First-principles data

1. Ca2CdI2Br4 (space group C2/m, monoclinic): SevenNet-l3i5+D3(BJ) (machine-learned potential) G_H 7.01 GPa, isotropic Young's modulus in the Voigt–Reuss–Hill (VRH) scheme 18.11 GPa, highest Γ-point phonon frequency of the simulation cell 218.4 cm^-1, Ca2CdI6–Ca2CdBr6 mixing energy (C2/m endmembers as reference) 7.522 meV/atom, Poisson's ratio (Hill) 0.292
2. BaAg2Te2 (space group P-3m1, trigonal): r2SCANh calculated direct band gap 1.927 eV
3. Nb3Co2Cu (space group P-3m1), +2% uniaxial strain along [11-20], other dimensions held: DFT (PBEsol) (remark: without LO-TO splitting) highest Γ-point phonon frequency 255 cm^-1
4. ordered Ge0.5Si2.5N4 (space group F-43m, cubic), at p = 2 GPa: GFN1-xTB (tight binding) V/N 9.2 A^3/atom